A (001)-oriented surface of MnGa12 [#204] (11.2 Å slab) was studied in MACE-MPA-0 (machine-learned potential), where its surface energy γ equals 0.53 J/m². Within r2SCAN+D3(BJ), the (11-20) surface of AuGaS2 [R-3m] (3.6 Å film) is found to have a surface energy γ of 0.27 J/m².